Computed values

Q: What does PET-OMat-S (machine-learned potential) give for a neutral vacancy on the Ti sublattice (V_Ti) in TiSi2-type Ge2Ti (36-atom host supercell, Ti-rich regime)?
A: The defect formation energy is 2.94 eV.

Q: What does PET-OMAD-S (machine-learned potential) give for a neutral La vacancy in LaAgSb2 [P4/nmm] (32-atom cell, from the pure elements)?
A: The defect formation energy is 4.11 eV.

Task: estimate the DFT-PBEsol result for a neutral Si vacancy (next to 2 Si, 3 Ti and 4 Zr) in ZrTiSi2 [Pmn21] (32-atom cell, from the pure elements).
Answer: defect formation energy 3.05 eV

Task: estimate the DFT-r2SCAN result for a neutral Pb antisite on the Br site (Pb_Br) in laurionite-type BrHOPb (supercell size: 32 atoms, reference: pure elements).
Answer: defect formation energy 4.33 eV

Q: What does revTPSS give for a neutral Nb antisite on the Ta site (Nb_Ta) in C2NbTa [P4/mmm] (supercell size: 32 atoms, reference: pure elements) (remark: doubtful: it includes the strain energy of another functional's geometry)?
A: The defect formation energy is 0.27 eV.

Task: estimate the PET-OMat-S (machine-learned potential) result for a neutral vacancy on the Ti sublattice (V_Ti) in N4Sc3Ti [Pm-3m] (supercell size: 32 atoms, reference: pure elements).
Answer: defect formation energy 3.94 eV

Task: estimate the rev-vdW-DF2 result for a neutral vacancy on the Pd sublattice (V_Pd) (next to 4 Se and 2 Te) in Pd2Se3Te [Pc] (supercell size: 24 atoms, reference: pure elements).
Answer: defect formation energy 0.79 eV

Q: What does DFT-PBEsol give for a neutral vacancy on the B sublattice (v_B) in B2Be2TaV [P-6m2] (supercell size: 24 atoms, reference: pure elements)?
A: The defect formation energy is 3.12 eV.

Q: What does DFT-r2SCAN give for a neutral B antisite on the Ga site (B_Ga) in BGaN2 [P3m1] (supercell size: 36 atoms, reference: pure elements)?
A: The defect formation energy is -1.64 eV.

Q: What does PBE+D3(BJ) give for a neutral vacancy on the W sublattice (V_W) (site 1 of 3) in MoSe8W3 [Pmm2] (supercell size: 24 atoms, reference: pure elements)?
A: The defect formation energy is 4.85 eV.

Task: estimate the PBE+D3 result for a neutral C antisite on the Si site (C_Si) in C3Si [P-4m2] (32-atom supercell at +1% equibiaxial strain parallel to (001), Si-rich growth conditions) (remark: doubtful: it includes the strain energy of another functional's geometry).
Answer: defect formation energy 0.07 eV

Q: What does DFT-r2SCAN give for a neutral Al antisite on the Pt site (Al_Pt) in Al3Pt2 [P-3m1] (30-atom host supercell, Al-rich regime) (remark: doubtful: it includes the strain energy of another functional's geometry)?
A: The defect formation energy is 0.29 eV.